Within r2SCAN meta-GGA, Ni substituting for Al at the Σ3 (112)[1-10] symmetric tilt grain boundary in CsCl-type NiAl (2.49 solute atoms per nm²) is found to have a shortest Ni-Al distance of 2.37 Å, a shortest Ni-Ni distance of 2.48 Å and an expansion normal to the boundary, relative to the clean one of -0.06 Å.